Within r2SCAN+rVV10, Nb2MoTe6 (niobium molybdenum telluride) in C2/m, No. 12 is found to have a stiffness coefficient c46 of 11.5 GPa.
FrK2VO4 in I-42m was studied in r2SCAN+U, where its energy separation between the two highest valence bands equals 0.00 eV.